When arsenic in an interstitial position in cubic BN (F-43m, cubic) (charge -1) is calculated with r2SCAN, the radial distance R of the 2 nearest B atoms from As is 1.84 angstrom, the longitudinal force constant ΦL(As–B) for the 2 B atoms nearest to As is 24.4 eV/Å², the As–B distance (3rd to 4th nearest B atoms) is 1.86 angstrom and the As–B stretching force constant for the 3rd to 4th nearest B atoms is 22.4 eV/Å².